{"compound": "CsBrF2", "space_group": "#123", "method": "HSE06", "calculated direct band gap [eV]": 4.21}
{"compound": "K2AlSi", "space_group": "#129", "method": "r²SCAN", "density [g/cm³]": 1.39, "energy above the convex hull of competing phases [meV per atom]": 37, "cohesive energy [eV atom⁻¹]": 2.57, "electronic DOS g(EF) [per eV per atom]": 0.36}